Computed values

Mg2Ag8Au (space group C2/m); DFT (r2SCAN); plasma frequency 7.32 eV; rms Fermi velocity 11.7 ×10⁵ m/s; resistivity times mean free path 11.2 ×10⁻¹⁶ Ω m²; lowest plasma frequency 7.13 eV; highest plasma frequency 7.48 eV; resistivity times mean free path along best axis 10.8 ×10⁻¹⁶ Ω m²
V2Cl3F (space group C2/m); hybrid DFT (HSE06); calculated band gap 4.24 eV
CaMnSn (space group P4/nmm); DFT (r2SCAN); hole mass (in the ab plane) 0.31 m_e; hole mass (along c) 9.1 m_e
Heusler ScPt2Al; DFT (r2SCAN); states at the Fermi level 0.42 per eV per atom